Computed values

r²SCAN predicts that SrCa3Au (#8) has a ΔHf of -0.4 eV/atom.
r²SCAN gives SmAuAs2 (#62) a DOS-weighted average of E − EF over occupied As 4p states of -3.11 eV.
r²SCAN predicts that Nd2NF3 (C2/m) (remark: 4f levels left out) has a calculated lowest direct bandgap of 3.51 eV.
r2SCAN+rVV10 predicts that Gd[B(OH)4](SO4)·2H2O (#11) has an average volume per atom of 9 A^3/atom.